Compound, System, Method, Remark, Thermodynamically stable charge state across the entire band gap of Si [e]
SiO2 on Si(001), "Si dangling bond (backed by three Si, a model of the Pb1 centre) with P in place of the Si near the interface, 0.7 Å into the Si from interface 2", hybrid DFT (HSE06), one site in one model; shallow levels aren't counted, 0.00